Simulation summary

[DFT-PBE] Pb2SSe in No. 123: lattice parameter a = 4.327 Å, c lattice constant = 6.114 Å, calculated density = 7.623 g cm⁻³, mean NN distance = 3.057 Å, shortest bond length from Pb to its first coordination sphere = 3.057 Å, maximum first-shell bond length around lead = 3.059 Å
[DFT (LDA)] CrOPdSe in No. 6, uniaxially strained by +1.6% along [001]: lattice parameter a = 5.105 Å, b-axis length = 3.015 Å, c lattice constant = 7.247 Å, calculated density = 7.786 g cm⁻³, mean NN distance = 2.071 Å, shortest bond length from Pd to its first coordination sphere = 2.056 Å
[DFT (r2SCAN)] Si4TiVZr2 in No. 25: lattice parameter a = 3.618 Å, b-axis length = 7.427 Å, c lattice constant = 4.838 Å, calculated density = 5.027 g cm⁻³, mean NN distance = 2.569 Å, shortest bond length from V to its first coordination sphere = 2.496 Å
[DFT-PBEsol] NbO6Sr2Ti in No. 123, (001) biaxial strain, ε = -0.5%: lattice parameter a = 3.943 Å, c lattice constant = 7.935 Å, calculated density = 5.547 g cm⁻³, mean NN distance = 2.118 Å, shortest bond length from Sr to its first coordination sphere = 2.709 Å, maximum first-shell bond length around strontium = 2.887 Å
[DFT-PBE] Al2Pt in No. 139, (001) biaxial strain, ε = -2%: lattice parameter a = 3.342 Å, c lattice constant = 7.997 Å, calculated density = 9.260 g cm⁻³, mean NN distance = 2.619 Å, shortest bond length from Pt to its first coordination sphere = 2.693 Å, maximum first-shell bond length around platinum = 2.707 Å [experimental value: unstrained Al2Pt (Fm-3m): density = 7.963 g/cm³ (X-ray)]
[DFT-PBEsol] Ge3N8Si3 in No. 6: lattice parameter a = 7.821 Å, b-axis length = 2.994 Å, c lattice constant = 7.828 Å, calculated density = 4.315 g cm⁻³, mean NN distance = 1.763 Å, interaxial angle β in the conventional cell = 119.6 °
[PBE+D3(BJ)] HfS5Se5Sn3Ti in No. 156, (0001) biaxial strain, ε = -1.5%: lattice parameter a = 3.627 Å, c lattice constant = 29.67 Å, calculated density = 5.588 g cm⁻³, mean NN distance = 2.587 Å, shortest bond length from Se to its first coordination sphere = 2.664 Å, maximum first-shell bond length around selenium = 2.677 Å
[DFT-PBEsol] CdMnSe2 in No. 12: lattice parameter a = 14.37 Å, b-axis length = 3.868 Å, c lattice constant = 6.763 Å, calculated density = 6.510 g cm⁻³, mean NN distance = 2.709 Å, interaxial angle β in the conventional cell = 118.0 °